First-principles data

ScTa4C3F (space group P-3m1) by DFT-r2SCAN → volume per atom 13.0 Å³/atom
Ru3As4Te2 (space group Pnnm) by r2SCAN+rVV10 → magnetization M 0.00 μB/atom
Co2Ni7H (space group P-31m), double counting: fixed, kelvin: 600 by PBEsol+DMFT at 600 K with a fixed double counting → minimum of the magnetic-ion character at the VBM and at the CBM (DMFT, 0 if gapless or if the gap is set by a wide band) 0.0 %, mean long-time local moment on cobalt in dynamical mean-field theory 1.1 μ_B
Na2TlGdCl6 (space group R-3) by r2SCAN+rVV10 → volume per atom 29.5 Å³/atom
NaMn2As2 (space group I4/mmm) by DFT-r2SCAN → highest magnetic moment on any atom 3.73 μ_B, magnetization 0.00 T, magnitude of the spin polarization at the Fermi level 0.0 %, energy advantage of parallel spin alignment over the best alternative arrangement -309.3 meV per magnetic atom
ScNiAl2 (space group Cmcm) by DFT-PBE → volume per atom 16.0 Å³/atom
LiCrVF6 (space group P-31c) by r2SCAN+U → crystallographic density Dx 3.89 g/cm3, ΔE vs. competing phases 18 meV/atom
MnSbS (space group P2_1/c) by DFT-PBE → ΔEf -0.31 eV/atom
ZrMn2Fe3P3 (space group Amm2) by DFT-r2SCAN → highest magnetic moment on any atom 3.48 μ_B, magnetization 0.00 T, magnitude of the spin polarization at the Fermi level 0.0 %
RbMgMnSb2 (space group I-4m2) by DFT-r2SCAN → highest magnetic moment on any atom 4.22 μ_B, magnetization 0.30 T, magnitude of the spin polarization at the Fermi level 100 %, energy advantage of parallel spin alignment over the best alternative arrangement 46 meV per magnetic atom
NaSc2O4H (space group P-3m1) by DFT-r2SCAN → volume per atom 10.8 Å³/atom
HgPt2I6 (space group C2/c) by DFT-HSE06 → calculated VBM–CBM gap 2.01 eV
La2UO6 (space group P-3m1) by DFT-r2SCAN → magnetization M 0.00 μB/atom
MgNiAl2 (space group Cmcm) by DFT-r2SCAN → magnetization M 0.00 μB/atom
LiCaPO4 (space group P31c) by r2SCAN0 → ΔEf -2.98 eV/atom
TaFeP (space group F-43m) by DFT-r2SCAN → magnetization M 0.00 μB/atom